First-principles data

Compound; Space group; Method; Remark; Energy of mixing ΔE_mix (reference states: In4SbTe3 and Al4SbTe3, both in space group I4/mmm) [meV per atom]
Al2In2SbTe3; Imm2, orthorhombic; WC; doubtful: it includes the strain energy of another functional's geometry; 14.67